Calculated properties

Compound, Space group, Method, Result
MgMoO6Sc2, P1, r2SCAN+U, elastic constant C45 1.4 GPa; elastic constant C46 4.0 GPa; elastic constant C56 2.9 GPa
S2Se3Y4, C2/m, r2SCAN+rVV10, elastic constant C11 90.2 GPa; elastic constant C12 49.0 GPa; elastic constant C13 33.4 GPa; elastic constant C22 123 GPa; elastic constant C23 25.5 GPa; elastic constant C33 131 GPa
orthorhombic FeGaO3, Pna21, r2SCAN+U, elastic constant C11 317 GPa; elastic constant C12 150 GPa; elastic constant C13 134 GPa; elastic constant C22 288 GPa; elastic constant C23 141 GPa; elastic constant C33 281 GPa
Bi4Ca3Zn2, C2/m, r2SCAN+rVV10, elastic constant C44 31.8 GPa; elastic constant C55 23.7 GPa; elastic constant C66 19.5 GPa; elastic constant C15 5.1 GPa; elastic constant C25 -1.6 GPa; elastic constant C35 1.3 GPa
La2O6Se, C2/c, DFT (r2SCAN), elastic constant C44 66.5 GPa; elastic constant C55 41.4 GPa; elastic constant C66 41.3 GPa; elastic constant C15 -12.6 GPa; elastic constant C25 6.6 GPa; elastic constant C35 8.2 GPa
ZnSb2O4, P42/mbc, DFT (r2SCAN), elastic constant C11 60.3 GPa; elastic constant C12 50.5 GPa; elastic constant C13 35.9 GPa; elastic constant C33 132 GPa; elastic constant C44 19.6 GPa; elastic constant C66 31.2 GPa
anhydrous carnotite (KO6UV), -, DFT (r2SCAN), elastic constant C11 42.2 GPa; elastic constant C12 29.3 GPa; elastic constant C13 24.0 GPa; elastic constant C22 99.8 GPa; elastic constant C23 45.5 GPa; elastic constant C33 101 GPa
Nb2PdTa7, P-1, DFT (r2SCAN), elastic constant C24 0.4 GPa; elastic constant C25 -0.5 GPa; elastic constant C26 -2.4 GPa; elastic constant C34 -1.0 GPa; elastic constant C35 -1.6 GPa; elastic constant C36 4.6 GPa
A15 Mo3Al, Pm-3n, DFT (r2SCAN), elastic constant C11 455 GPa; elastic constant C12 127 GPa; elastic constant C44 111 GPa
ClDyO3Se, Pnma, DFT (r2SCAN), elastic constant C11 37.8 GPa; elastic constant C12 12.3 GPa; elastic constant C13 39.2 GPa; elastic constant C22 173 GPa; elastic constant C23 27.3 GPa; elastic constant C33 118 GPa
CrF6Sc, Fm-3m, r2SCAN+U, elastic constant C11 285 GPa; elastic constant C12 21.6 GPa; elastic constant C44 23.4 GPa
TiNbO4, Cm, r2SCAN+U, elastic constant C11 347 GPa; elastic constant C12 123 GPa; elastic constant C13 157 GPa; elastic constant C22 447 GPa; elastic constant C23 123 GPa; elastic constant C33 357 GPa